With GGA-PBEsol, we obtain for interstitial Cl in a stack of monoclinic ZrO2(010) between TiN(001) electrodes with 5.5 extra O per nm² (2.3 angstrom from the electrode's outer atomic plane at interface no. 1, 9.2×10¹³ per square centimetre) (remark: one site in one model; not checked against measurements) an E_form (E_F = electrode Fermi level, μ referenced to molecular Cl2) of 0.10 eV.
With r²SCAN, we obtain for an N vacancy in a stack of monoclinic HfO2(010) between TiN(001) electrodes with 3.7 more O per nm² (at interface 1 in the electrode's terminating plane, bound to 5 Ti, defect density 9.4×10¹³ per cm²) (remark: one site in one model; not checked against measurements) an E_form (E_F = electrode Fermi level, μ referenced to molecular N2) of 2.71 eV.